Crystal & Symmetry & System & Functional & Volume [A^3/atom] \\
\hline
Fe$_{0.25}$Sc$_{0.75}$F$_{3}$ & R$\bar{3}$c & chemically disordered alloy & r2SCAN+U & 14.9 \\